Calculations on tetragonal BiLu₄SbS₄ (space group P4/mmm) (lattice parameters set to Gd₄BiSbS₄ values) with PBEsol yield a density of states N(E) averaged over approximately EF ± 0.2 eV of 0.464 states/eV per atom.
Calculations on trigonal NiPd₄Co₅ (space group P3m1) (uniaxially strained by -2% along [1-100]) with PBEsol yield a mean atomic volume of 12.2 A^3/atom.
Calculations on tetragonal Ga₂CuV (space group P4/mmm) with PET-OMat-S (machine-learned potential) yield an E_form of -0.17 eV/atom.
Calculations on C34H20F4O2 (space group P-1) with rVV10 (remark: doubtful) yield an electron effective mass of 2.82 m₀.
Calculations on tetragonal Pd₄RuFe₃Sc₈ (space group I4/mmm) (external pressure of 3 GPa) with r2SCAN yield a volume strain εV of -2.213 %.
Calculations on monoclinic SnCaAs₂O₈ (space group C2/m) with SevenNet-l3i5+D3(BJ) (machine-learned potential) yield a mean atomic volume of 13.7 A^3/atom.
With HSE06, we obtain for cubic AlHf₇N₂ (space group Fm-3m) a min. optical phonon freq. at Γ (imag. as negative) of 49.74 1/cm.
Calculations on trigonal SnTi₄S₆Se₄ (space group P3m1) (external pressure of 0.5 GPa) with r2SCAN+rVV10 yield a density of states N(E) averaged over approximately EF ± 0.4 eV of 0.229 states/eV per atom.
Calculations on monoclinic K₃BAs₂ (space group C2/c) with rSCAN yield an electron effective mass of 0.58 m₀.
Calculations on tetragonal Ga₅Co₄Rh (space group P4/mmm) with PBEsol yield an incompressibility of 202 GPa.
With MS1, we obtain for tetragonal InPt₂Zr (space group P4₂/mmc) a density of states N(E) averaged over approximately EF ± 0.4 eV of 0.581 states/eV per atom.
Calculations on tetragonal CuAu₃ (space group I4/mmm) with vdW-DF yield a theoretical bandgap energy of 0.00 eV. Measurements on CuAu3 (ordered L1_2, Pm-3m) find a band gap of 0 eV (metallic, no gap).
With PBEsol, we obtain for tetragonal Zn₂Co₂La (space group I4/mmm) a mean atomic volume of 16.2 A^3/atom.
Calculations on RaCrS2 (space group P4/nmm) (spins alternating (100) planes) with HSE06 yield a largest local magnetic moment (spin contribution) of 3.499 μB.
Calculations on face-centered cubic Kr with rSCAN yield an electron effective mass of 0.47 m₀. Experiment gives it an electron mass of 0.5 m_e (solid, from Wannier series of methyl iodide impurity, impurity absorption spectra).
Calculations on rhombohedral SnHg₂Pb₂Se₅ (space group R3m) with vdW-DF2 (remark: doubtful: it includes the strain energy of another functional's geometry) yield an E_form of -0.17 eV/atom.
Calculations on tetragonal MgBeO₂ (space group I-42d) with BEEF-vdW yield an E_form of -2.68 eV/atom.
Calculations on monoclinic Sn₂VTiS₈ (space group P2/m) ((001) biaxial strain, ε = -1%) with rev-vdW-DF2 yield a magnetic moment of 0.05 μB per atom.
Calculations on CoGaO3 (space group P63/mmc) with HSE06 yield a theoretical bandgap energy of 3.98 eV.
With r2SCAN, we obtain for rhombohedral Al₅GaInSb₇ (space group R3m) an E_form of -0.25 eV/atom.
With GW (G₀W₀@HSE06), we obtain for tetragonal Sc₂Sb₄O₈BrCl (space group I4/mmm) a theoretical minimum direct band gap of 2.808 eV.
Calculations on cubic Mn₃Si (space group Pm-3n) (external pressure of 2 GPa) with HISS yield a magnetic moment of 3.11 μB per atom.
With r2SCAN+rVV10, we obtain for monoclinic WNbTe₄ (space group Cm) a theoretical bandgap energy of 0.00 eV.
Calculations on trigonal NbSn₂TiS₈ (space group P3m1) with BEEF-vdW yield a mean atomic volume of 23.3 A^3/atom.
With PBEsol, we obtain for rhombohedral CoMn₇ (space group R-3m) a density of states N(E) averaged over approximately EF ± 0.2 eV of 1.466 states/eV per atom, a spin polarization around the Fermi energy of 68.79 %, a Voigt–Reuss–Hill shear modulus of 68.79 GPa, an E_VRH of 185.1 GPa, an elastic stiffness c11 of 341.5 GPa and an elastic stiffness c12 of 149.6 GPa.
Calculations on K2Ag3Br5 (space group C2/m) with WC yield an electron effective mass of 0.30 m₀.
Calculations on C9H5N (space group P-1) (+1.5% biaxial strain in the (001) plane) with rVV10 (remark: doubtful) yield a hole conductivity effective mass (directional harmonic mean) of 2.481 m₀.
Calculations on orthorhombic Al₅IrNiCo₂Ru (space group Amm2) with SOGGA yield a theoretical bandgap energy of 0.00 eV.
With revTPSS, we obtain for monoclinic Ag₂Te₂Se (space group C2/m) (remark: doubtful: it includes the strain energy of another functional's geometry) an E_form of 0.07 eV/atom.
Calculations on trigonal ZnCd₂Se₂Te (space group P3m1) with PBEsol yield a theoretical bandgap energy of 0.51 eV.
With PET-OMat-S (machine-learned potential), we obtain for orthorhombic Ni₃PtFe₃Mn (space group Imm2) ((001) biaxial strain, ε = -0.5%) a mean atomic volume of 11.9 A^3/atom.
Calculations on cubic AlNiMnNb (space group F-43m) with HSE06 (remark: doubtful: a missing or small moment may come from starting with too little spin, or none) yield a min. optical phonon freq. at Γ (imag. as negative) of 212.6 1/cm.